First-principles data

## PtSeSn (P213)
DFT-r2SCAN results
static dielectric constant: 29

## FKO2Se (Pc)
DFT-r2SCAN results
volume: 17 Å³/atom